Simulation summary

crystal  symmetry  case  theory  remark  result
tetragonal Ta<sub>4</sub>N<sub>3</sub>  #139  substitutional Cu impurity at the Ta site, ordered alloy, lowest of the nonequivalent sites, rich conditions capped by the pure elements or the onset of spontaneous vacancies, other compounds excluded  optB86b-vdW on r2SCAN geometries  not checked against measurements  solution energy (Ta-rich, Cu from bulk Cu) 1.56 eV; solution energy (N-rich, Cu from bulk Cu) 0.76 eV
the aqueous cleavage of the Si-O bond of Si(CH3)2F-OSiH3 (a cluster model of a low-k organosilicate) by F⁻  -  3 further explicit waters, etchant at 1 mol/L, associative path  ωB97M-V/C-PCM//B3LYP-D4  this method missed its lab check; the change with temperature is unreliable  log10 of the Eyring rate per bond in s⁻¹ (80 °C, 1 mol/L of etchant) 0.7
reaction H<sub>2</sub>* + F* → HF* + H* on W(110)  -  -  harmonic transition-state theory on r2SCAN+rVV10//rev-vdW-DF2  the same calculation in rev-vdW-DF2 missed its lab check on barriers  log10 of the forward rate constant in s⁻¹ (200 °C, per site at unit coverages) 2.8; log10 of the forward rate constant in s⁻¹ (300 °C, per site at unit coverages) 4.4; log10 of the forward rate constant in s⁻¹ (400 °C, per site at unit coverages) 5.6; log10 of the backward rate constant in s⁻¹ (300 °C, per site at unit coverages) 9.5
NH<sub>2</sub>-terminated α-cristobalite SiO<sub>2</sub>(101) (4.9 NH<sub>2</sub>/nm²)  -  C atom (in C9H24HfN3; bonded to 2 H, N and C; one of 3 alike) of the adsorbed product of the step N-H* + Hf(NEtMe)4 → N-Hf(NEtMe)3* + HNEtMe, adsorbed at an areal density of 0.61/nm²  HSE06 ΔSCF on r2SCAN+rVV10 geometries  not checked against measurements; one of several forms of this termination; the surface is metastable, as it has a lower form; the product may have lower forms  core-level C 1s binding-energy shift (relative to C bonded to 2 H, N and C in gaseous Hf(NEtMe)4) -1.00 eV
CH3C(C)CH3 adsorbed on Ni(111)  -  -  rev-vdW-DF2  this method missed its lab check  formation energy (against CH4(g) and H2(g)) 2.83 eV
Nb on free-standing graphene with an N_4 divacancy (N substituting rim carbons)  -  at the relaxed adatom position  r2SCAN+rVV10  this method missed its lab check  distance from the sheet's mid-plane 0.91 Å
Al(CH3)Br adsorbed on Mo(111)  -  -  rev-vdW-DF2  -  net Bader charge on the adsorbate -0.13 e; work function change on adsorption (one adsorbate per 1.2 nm²) -0.03 eV; highest harmonic wavenumber of the adsorbate 2965 cm-1
cubic ruthenium monoaluminide  #221  ledge along [1-11] on the (110)-oriented surface, non-reconstructed (3 2 -1) vicinal slab, 1 ML step height, 6.1 Å terrace width  DFT (PBEsol)  -  lowering of the step energy by relaxation (per period) 199 meV; number of missing neighbours per period (within 3.09 Å, beyond the terraces') 4; step period 5.16 Å; step height 2.11 Å